compound, space group, system, functional, remark, density of states within about 0.4 eV of the Fermi level [states/eV per atom]
La2Cu4Ga3Sn, C222, "Au substituting for Ga (5-fold site), 1 in 9", HSE, -, 0.419
Y₂Sc₂CSb₂, No. 139, "neutral carbon vacancy defect, 35-atom cell", GGA-PBEsol, -, 0.800
Zr4NiCu, P4/mcc, "neutral Zr vacancy, 24-atom cell", DFT-LDA, -, 1.159
TiAlV₂C₄, No. 2, -, r²SCAN, -, 0.316
HfCoNiSi₃, No. 160, "platinum atom occupying a nickel lattice site, 1 in 4", r2SCAN+rVV10, "doubtful: the average over energy may be far from the value at the Fermi level itself, and can even change the other way", 0.313
MgScPtAu, No. 216, "cadmium atom occupying a gold lattice site, 1 in 16", r2SCAN+D3(BJ)-ATM, -, 0.464
Pt5Ag, P4/mmm, -, HSE, -, 0.882
Nb₅Si₃, No. 193, "germanium atom occupying a silicon lattice site, 1 in 12", HSE, "doubtful: the cells may differ in a second way, such as a distortion that only some of them made, so their differences needn't come from the stated change", 0.402